crystal & symmetry & system & theory & result \\
\hline
Nb7Rh & I4/mcm & - & DFT-PBE & mass density 8.71 g/cm³; energy relative to competing phases 156 meV/atom; atomization energy per atom 6.82 eV per atom; density of states at the Fermi level 1.28 per eV per atom \\
Li2YInO4 & I-4m2 & - & DD-r²SCANH with spin-orbit coupling & bandgap difference (lowest direct − fundamental, DD-r2SCANH) 0.62 eV \\
cubic GeTe & Fm-3m & - & DFT-PBE & magnetic moment per atom 0.0 μ_B/atom \\
Ti2SnS5 & P21/m & - & r²SCAN+rVV10 & V/N 22 Å3/atom \\
WCl3 & Pm-3m & - & r²SCAN+U+rVV10 & mass density 4.10 g/cm³; energy relative to competing phases 318 meV/atom \\
Li2LuAsS & P3m1 & - & DFT-r2SCAN & ΔEf -1.5 eV per atom \\
U3Ni3Sb4 & I-43d & - & r²SCAN+rVV10 & magnetic moment per atom 0.0 μ_B/atom \\
KNaFeO(PO4) & Ama2 & - & DFT-r2SCAN & mass density 2.69 g/cm³; energy relative to competing phases 18 meV/atom; atomization energy per atom 4.90 eV per atom \\
CuMn2O3 & Immm & - & DFT-r2SCAN & ΔEf -1.5 eV per atom \\
BiTeI & P3m1 & gap: HSE06, wavelength: 589, thickness: 500 & an independent-particle absorption spectrum with spin-orbit coupling (PBE, with HSE06's shift) & computed blueshift of the optical absorption onset from the electronic band gap, spin–orbit effects included 0.00 eV; polarization anisotropy of the absorption onset with spin-orbit coupling 0.43 eV; absorption coefficient α at λ = 589 nm (SOC included) 31.06 per μm; maximum theoretical photovoltaic efficiency of a 500 nm thick absorber layer including spin-orbit coupling 23.2 %; refractive index n at 589 nm (with SOC) 4.42; SOC-included refractive-index anisotropy Δn at 589 nm 0.021 \\
CsRbAu2 & P4/mmm & - & r²SCAN+rVV10 & mass density 7.34 g/cm³; atomization energy per atom 2.59 eV per atom \\
CoFe2RuO6 & R3 & - & r²SCAN+U & largest atom-resolved magnetic moment 3.88 Bohr magnetons; saturation magnetization 0.57 T; magnitude of the spin polarisation of the Fermi-level density of states 100 %; energetic preference for ferromagnetism over the lowest-lying alternative ordering -55.7 meV per magnetic atom \\
tetragonal scheelite LuNbO4 & - & - & r²SCAN+rVV10 & ΔEf -3.5 eV per atom \\
Ca12Ni2Sn3 & I4/mmm & - & DFT-r2SCAN & mass density 3.08 g/cm³; energy relative to competing phases 52 meV/atom; atomization energy per atom 2.97 eV per atom; density of states at the Fermi level 0.29 per eV per atom \\
LiMnTe2 & P3m1 & - & r²SCAN+rVV10 & V/N 30 Å3/atom \\
MnMoO4 & F-43m & - & DFT-r2SCAN & magnetic moment per atom 0.0 μ_B/atom \\
NaBeP & P-6m2 & - & DFT-r2SCAN & magnetic moment per atom 0.0 μ_B/atom \\
GdZnIn & P63mc & - & DFT-r2SCAN & magnetic moment per atom 0.0 μ_B/atom \\
CoMnO2 & Pmn21 & transition: Néel & r²SCAN+U fit to orders & Curie–Weiss temperature ΘCW from exchange parameters fitted to magnetic orderings -638 K \\
monoclinic CsSnCl3 & P21/c & - & PBEsol, harmonic & PBEsol frequency of the lowest zone-center optical mode (imaginary given as negative) 11 1/cm; PBEsol maximum zone-center phonon frequency without the nonanalytic term 266 1/cm; PBEsol frequency of the softest cell-doubling mode (negative values denote imaginary modes) 7 1/cm; most negative imaginary-mode wavenumber calculated with the PBEsol functional (0 if none) 0 1/cm; PBEsol highest phonon frequency ω_max 279 1/cm; average phonon wavenumber in GGA-PBEsol 101 1/cm \\
Na2TeI6 & P-31m & - & r²SCAN+rVV10 & mass density 4.41 g/cm³; atomization energy per atom 2.22 eV per atom \\
V(OH)2 & P-3m1 & - & r²SCAN+U+rVV10 & V/N 8 Å3/atom \\
Nb4TcSi & P4/mcc & - & DFT-r2SCAN & V/N 17 Å3/atom \\
HfTiSe4 & P-3m1 & - & r²SCAN+rVV10 & magnetic moment per atom 0.0 μ_B/atom \\